First-principles data

With HSE06 on r²SCAN+rVV10 geometries, we obtain for a vacuum-separated HfO2 (011) slab containing 4 cation layers and constructed from the monoclinic structure (space group P21/c) (bare) (remark: this method missed its lab check; the k-mesh can miss a band edge) an IP (bulk VBM, average of both sides) of 7.06 eV.
With r²SCAN+rVV10, we obtain for a vacuum-separated ZrO2 (110) slab containing 8 cation planes and constructed from the non-centrosymmetric orthorhombic structure (space group Pca2_1) (polar axis c, at -1.5% biaxial strain, bare) (remark: the same calculation in HSE06 missed its lab check; the k-mesh can miss a band edge) an IP (bulk VBM, average of both sides) of 6.11 eV.
With one-shot HSE06 on r²SCAN+rVV10 orbitals and geometries, we obtain for an antipolar Pbca Hf0.5Zr0.5O2 (001) slab in vacuum (4 cation layers) (indexed on a 10.0 × 5.2 × 5.1 Å cell, Hf and Zr in alternate planes, bare) (remark: not checked against measurements; the k-mesh can miss a band edge) an average ionization potential of the two surfaces of 7.84 eV, a depth of the conduction band minimum below the vacuum level, averaged over both faces of 2.71 eV and a computed band gap (counting any surface states) of 5.14 eV.